L12 Co3Ta (Pm-3m), (111)-plane biaxial strain: +1.6% by LAK → density of states within about 0.2 eV of the Fermi energy 0.652 states/eV per atom, mean carrier speed at the Fermi energy 2.801 10⁵ m/s, strain energy per atom 10.29 meV/atom, direction-averaged in-plane stress σ_ip (positive for tension) 8.222 GPa
In4S4TeSe (Imm2) by DFT (r2SCAN) (remark: without LO-TO splitting) → highest phonon wavenumber at q = 0 (without LO–TO splitting) 346 cm⁻¹
tetragonal CdRu2Sc3 (P4/mmm) by DFT-PBEsol → ΔE_f -0.52 eV atom⁻¹
monoclinic AuF6NO2 (P2/m), pressurized to 1.5 GPa by HSE06+D3(BJ) → calculated lowest direct bandgap 4.355 eV